Calculated properties

Y3NiBSe7 in P63
functional: r²SCAN
cell volume per atom: 22.0 Å^3/atom